Computed values

monoclinic Li$_{3}$Ce$_{2}$AgS$_{6}$ (No. 12) / DFT-r2SCAN / mean atoms-in-molecules (AIM) charge on Li: 0.91 e / mean atoms-in-molecules (AIM) charge on Ag: 0.47 e / mean atoms-in-molecules (AIM) charge on Ce: 1.94 e / mean atoms-in-molecules (AIM) charge on S: -1.18 e